| Compound | Space group | Case | Method | Remark | Result |
|---|---|---|---|---|---|
| Ag8InGa2 | Cm | - | optB88-vdW | doubtful: it includes the strain energy of another functional's geometry | formation energy 0.01 eV/atom |
| Cu$_{2}$CdGeS$_{3}$Te | No. 8 | (010) face, 4.0-Å-thick slab | r²SCAN | - | calculated smallest direct gap 1.701 eV |
| Al$_{2}$SbBi | - | film, in (110) orientation,, thickness ≈ 9 Å | LDA | - | electron affinity 4.28 eV |
| PdF$_{4}$ | - | Co-for-Pd substitution in a sheet, on 1 of 4 sublattice sites | MGGAC | - | net spin moment of the cell 2.981 μB; largest spin moment on one atom 2.747 μB |
| Ag$_{3}$Cu$_{4}$ | No. 139 | (100) face, 7.1-Å-thick slab | EAM (force field) | - | surface energy 1.20 J/m2 |
| ZrNi2Cu | I4/mmm | neutral Zr-on-Ni antisite, 32-atom cell | r²SCAN | - | mean outward shift of the defect site's first shell of neighbours 0.074 Å; largest shift of a host atom 0.153 Å |
| Pd2GeO6 | - | F substituting for O (next to 2 Ge and 1 Pd) in a sheet, 1 in 30 | SevenNet-l3i5 (machine-learned potential) | - | substitution energy -1.75 eV |
| Na$_{2}$HOBr | No. 11 | neutral H monovacancy, 30-site supercell, all Δμ = 0 relative to the elemental phases | HSE | doubtful: it includes the strain energy of another functional's geometry | formation energy 2.87 eV |
| TaW$_{4}$S$_{8}$Se$_{2}$ | No. 8 | two-dimensional structure, 2-layer stack | rVV10 | - | density of states within about 0.2 eV of the Fermi level 0.265 states/eV per atom |
| MoPt2-type WPt$_{2}$ | - | Y-for-Pt substitution, on 1 of 18 sublattice sites | r²SCAN | - | density of states within about 0.4 eV of the Fermi level 0.573 states/eV per atom |
| Cs$_{2}$YbCl$_{4}$ | No. 139 | - | r²SCAN | - | volume 34.8 Å³/atom |
| Nb3Pd2 | I4/mmm | (101) surface, 11.0 Å film | HSE | - | work function 4.24 eV |
| HfZr$_{2}$CN$_{2}$ | No. 139 | (100) face, 9.7-Å-thick slab | r²SCAN | - | density of states within about 0.2 eV of the Fermi level 0.390 states/eV per atom |
| MgYCu4 | F-43m | Pt substituting for Cu, 1 in 16 | HSE | - | substitution energy -1.61 eV |
| Sb8Te3 | C2/m | neutral N interstitial, 33-atom cell, Sb-rich | PET-OMAD-S (machine-learned potential) | doubtful: it includes the strain energy of another functional's geometry | formation energy 2.13 eV |
| PdIn | - | film, in (001) orientation,, ~10 Å thick, outermost In replaced by Al | GAM | - | work function 4.30 eV |
| Sr$_{2}$SiO$_{4}$ | No. 70 | Ga-for-Si substitution, on 1 of 6 sublattice sites | vdW-DF-cx | doubtful: it includes the strain energy of another functional's geometry | substitution energy 5.56 eV |
| KInSbH | No. 160 | (11$\bar{2}$0) face, 11.3-Å-thick slab | HSE | - | calculated band gap 1.78 eV |
| NbSe$_{2}$ | No. 194 | Ge-for-Se substitution (site 2 of 2), on 1 of 32 sublattice sites | HSE06+D3(BJ) | - | density of states within about 0.4 eV of the Fermi level 0.477 states/eV per atom |
| InAl4PSb4 | I-4 | (100) surface, 14.4 Å film | WC | - | ionization potential 4.84 eV |
| ordered Hg$_{0.5}$Mg$_{0.25}$Zn$_{0.25}$Se | No. 82 | - | HSE | - | hole mass (harmonic mean over directions) 0.334 m_e; energy of mixing from HgZnSe2 and HgMgSe2 in the I-42d structure 1.747 meV/atom |
| CsAu$_{2}$As | No. 63 | - | GGA-PBEsol | - | electron effective mass 0.18 m_e |
| Sc$_{4}$RhPdGa$_{2}$ | No. 166 | Y-for-Sc substitution (next to 4 Ga, 3 Pd and 1 Rh), on 1 of 16 sublattice sites | HSE | - | density of states within about 0.4 eV of the Fermi level 0.470 states/eV per atom |
| Ta$_{4}$SnC$_{2}$As | No. 187 | - | HSE12s | - | density of states within about 0.4 eV of the Fermi level 0.334 states/eV per atom |